First-principles data

Task: estimate the RPBE result for diffusive transport of tungsten along the Σ3[11̄0](112) symmetric tilt GB in iridium (fcc) (remark: the same calculation in r2SCAN missed its lab check).
Answer: E_m of the W–vacancy complex on Ir sites, ∥ [11̄0] 1.89 eV and E_m of the W–vacancy complex on Ir sites, ∥ [111̄] 2.01 eV